First-principles data

r²SCAN+rVV10 predicts that CrB(010)/As2Se3(010) (remark: this method failed a lab check: work of separation) has an interfacial work of separation of 1.99 J/m2.

r²SCAN+rVV10 with HSE06 band edges gives Cmc21 Si2N2O(010) on P63/mmc WSe2(0001) a hole barrier from Si2N2O into WSe2 of -2.47 eV and an electron barrier from WSe2 into Si2N2O of 2.76 eV.

DFT (r2SCAN) predicts that WGe2 on Si(110) has an interfacial energy γ of 0.90 J/m2.

r²SCAN+rVV10 gives P4/nmm SnO(001) on P63/mmc SrAgP(10-10) an interfacial work of separation of 0.44 J/m2, a shortest interatomic distance across the interface of 2.62 angstrom and an interface dipole potential step ΔV of 0.07 eV.